{"compound": "GeTiO₃", "space_group": "Pm-3m, No. 221", "method": "HSE06+BSE", "reflectivity R(λ = 589 nm) [%]": 27.19, "refractive index at 589 nm": 3.179}
{"compound": "AgCu2O4", "space_group": "Imma", "system": "-1% biaxial strain in the (010) plane", "method": "PBEsol", "reflectivity R(λ = 589 nm) [%]": 40.01, "refractive index at 589 nm": 2.623, "589 nm extinction coefficient": 2.089, "refractive index at 193 nm": 1.549, "193 nm extinction coefficient": 1.365}
{"compound": "HfMn₃Ga₈", "space_group": "P3m1, No. 156", "system": "at 3 GPa", "method": "PBEsol", "reflectivity R(λ = 589 nm) [%]": 58.26, "refractive index at 589 nm": 3.353, "589 nm extinction coefficient": 3.631, "refractive index at 193 nm": 0.857, "193 nm extinction coefficient": 2.792}
{"compound": "Nb₃CrC₂N₂", "space_group": "P3m1, No. 156", "method": "PBEsol", "reflectivity R(λ = 589 nm) [%]": 47.59, "refractive index at 589 nm": 3.535, "589 nm extinction coefficient": 2.532, "refractive index at 193 nm": 2.148, "193 nm extinction coefficient": 2.334}